[DFT (PBE)] TaMo [Cmmm]: length of lattice vector a = 3.233 Å, b lattice parameter = 4.674 Å, unit-cell parameter c = 4.472 Å, D_calc = 13.61 g/cm³, average nearest-neighbour interatomic distance = 2.759 Å
[DFT (PBE)] In₂AlPAs₂ [Cm], P = 8 GPa: length of lattice vector a = 13.43 Å, b lattice parameter = 4.063 Å, unit-cell parameter c = 5.744 Å, D_calc = 5.120 g/cm³, average nearest-neighbour interatomic distance = 2.399 Å, minimum first-shell coordination distance d_min of Al = 2.301 Å
[DFT (r2SCAN)] Pb3HfNb2O9 [Cmmm], +0.5% biaxial strain in the (001) plane: length of lattice vector a = 5.808 Å, b lattice parameter = 17.37 Å, unit-cell parameter c = 4.065 Å, D_calc = 9.151 g/cm³, average nearest-neighbour interatomic distance = 2.199 Å, minimum first-shell coordination distance d_min of Nb = 2.014 Å
[PBE+U] KLaMnO₃ [C2/m]: length of lattice vector a = 13.91 Å, b lattice parameter = 4.041 Å, unit-cell parameter c = 7.388 Å, β (conventional cell) = 104.2 °